[PBE0-D3(BJ)] gas-phase reaction TaEt5 + H2O → TaEt4(OH) + C2H6 (remark: not checked against measurements; the barrier from the reactants' complex may be much higher): ΔH‡ (298 K), one step, relative to separated reactants = 13.8 kJ mol⁻¹, activation entropy ΔS‡ at 298 K and 1 bar, elementary step, referenced to the isolated reactants = -157 J/(mol K)
[PW6B95-D3(BJ)//ωB97X-D3(BJ)] gas-phase protolysis Rh(cod)Cp + HI → Rh(cod)I + CpH, cod: 1,5-cyclooctadiene (remark: the same calculation in ωB97M-V missed its lab check on activation energies; the saddle lies below the separated products): Δ‡H at 298 K (singlet PES, referenced to separated reactants) = 42.3 kJ mol⁻¹